elementary step cod* → cyclo[CCH2CH2CHCHCH2CH2CH]* + H* on the Rh(100) surface, cod: 1,5-cyclooctadiene by RPBE//rev-vdW-DF2 → activation barrier from the adsorbed reactant 0.58 eV, energy of the transition state relative to the gas-phase reactant 0.28 eV
the reaction Ir(CH2CHCHCH2)(Cp)* → Ir(CH2CHCHCH2)* + (Cp)* on Ir(211) precovered with 7.7 NH per nm², 1.82 nm² cell by optB88-vdW//rev-vdW-DF2 (remark: the same calculation in rev-vdW-DF2 missed its lab check on clean surfaces' barriers) → activation barrier from the adsorbed reactant 1.39 eV
reaction Mo(CH2CHCH2)Cp(CO)2* → Mo(CH2CHCH2)Cp(CO)* + CO* on Mo(321) precovered with 10.8 O per nm², periodic surface cell of 1.67 square nanometres by r²SCAN+rVV10//rev-vdW-DF2 (remark: the same calculation in rev-vdW-DF2 missed its lab check on clean surfaces' barriers; an adsorbed state may be short-lived; it may split as it lands; the barrier may be far too high, as the path may not begin at the reactant's lowest pose; the saddle has no imaginary mode on a rigid slab) → activation barrier from the adsorbed reactant 1.14 eV
CH3OH(ads) → CH3(ads) + OH(ads) on Ru(0001) at a 1,3-cyclohexadiene precoverage of 1.9 nm⁻², 1.59 nm² cell, chd: 1,3-cyclohexadiene by rev-vdW-DF2 (remark: this method missed its lab check on clean surfaces' barriers; a structure isn't fully relaxed) → activation barrier from the adsorbed reactant 1.54 eV, reverse activation barrier from the separately adsorbed products 2.43 eV, energy of the transition state relative to the gas-phase reactant 0.87 eV